DFT results

formula  space group  case  functional  work function φ [eV]
(112) ZrNiSi surface  Pnma, no. 62  non-spin-polarized  DFT (r2SCAN)  4.10